## the gas-phase dissociative ionization e⁻ + MnCl(CO)3 → Mn(CO)3⁺ + Cl + 2 e⁻
PBE0-D3(BJ)//ωB97X-D3(BJ) results
remark: not checked against measurements
thermochemical threshold energy at 0 K: 10.61 eV

## gas-phase dissociative electron attachment e⁻ + BiMe2 → BiMe + CH3⁻
CCSD(T)//ωB97X-D3(BJ) results
remark: not checked against measurements
thermochemical threshold energy at 0 K: 1.65 eV

## the gas-phase ion-pair formation e⁻ + TiH3 → TiH2⁺ (rearranged) + H⁻ + e⁻
r²SCAN-D4//ωB97X-D3(BJ) results
remark: not checked against measurements
thermochemical threshold energy at 0 K: 8.75 eV

## the gas-phase dissociative ionization e⁻ + MnBr(CO)3 → MnBr(CO)2 + CO⁺ + 2 e⁻
B2GP-PLYP-D3(BJ)//ωB97X-D3(BJ) results
remark: not checked against measurements; spin-contaminated
thermochemical threshold energy at 0 K: 15.79 eV

## electron-impact cracking of GaH₃(PH₃) gas to GaH₂(PH₃)⁺ + H + 2e⁻
PBE0-D3(BJ)//ωB97X-D3(BJ) results
remark: not checked against measurements
thermochemical threshold energy at 0 K: 9.23 eV

## gas-phase dissociative electron attachment e⁻ + SnH2(tBu) → SnH2⁻ + tBu
ωB97M-V//ωB97X-D3(BJ) results
remark: not checked against measurements
thermochemical threshold energy at 0 K: 0.18 eV

## FeH⁻ formation through loss of neutral CO in DEA to gaseous FeH(CO)
CCSD(T)//ωB97X-D3(BJ) results
remark: not checked against measurements
thermochemical threshold energy at 0 K: 0.61 eV

## the gas-phase dissociative electron attachment e⁻ + Ca(allyl) → Ca + allyl⁻
r²SCAN-D4//ωB97X-D3(BJ) results
remark: not checked against measurements
thermochemical threshold energy at 0 K: 1.48 eV

## gas-phase dissociative ionization e⁻ + Mo(CO)4(NMe3) → Mo(CO)3(NMe3) + CO⁺ + 2 e⁻
r²SCAN-D4//ωB97X-D3(BJ) results
remark: not checked against measurements
thermochemical threshold energy at 0 K: 15.52 eV

## gas-phase dissociative electron attachment e⁻ + BCl2(NHMe) → BCl2 + NHMe⁻
PBE0-D3(BJ)//ωB97X-D3(BJ) results
remark: not checked against measurements
thermochemical threshold energy at 0 K: 5.18 eV

## gas-phase dissociative electron attachment e⁻ + TeH(OEt) → Te(OEt) + H⁻
PBE0-D3(BJ)//ωB97X-D3(BJ) results
remark: not checked against measurements
thermochemical threshold energy at 0 K: 1.97 eV

## the gas-phase dissociative electron attachment e⁻ + MoO2(OMe)2 → MoO(OMe)2 + O⁻
PBE0-D3(BJ)//ωB97X-D3(BJ) results
remark: not checked against measurements; a ground state's spin is unsure
thermochemical threshold energy at 0 K: 5.19 eV

## the gas-phase dissociative electron attachment e⁻ + SnF2Br → SnFBr⁻ + F
ωB97M-V//ωB97X-D3(BJ) results
remark: not checked against measurements
thermochemical threshold energy at 0 K: 1.40 eV

## gas-phase dissociative ionization e⁻ + GeMe2(NH2) → GeMe2 + NH2⁺ + 2 e⁻
ωB97M-V//ωB97X-D3(BJ) results
remark: not checked against measurements; a structure keeps a stray imaginary mode
thermochemical threshold energy at 0 K: 13.58 eV

## gas-phase dissociative electron attachment e⁻ + NbEtF4 → NbF4⁻ + C2H5
PBE0-D3(BJ)//ωB97X-D3(BJ) results
remark: not checked against measurements
thermochemical threshold energy at 0 K: 0.77 eV

## the gas-phase ion-pair formation e⁻ + FeCpH → FeCp⁺ + H⁻ + e⁻
ωB97M-V//ωB97X-D3(BJ) results
remark: not checked against measurements
thermochemical threshold energy at 0 K: 9.01 eV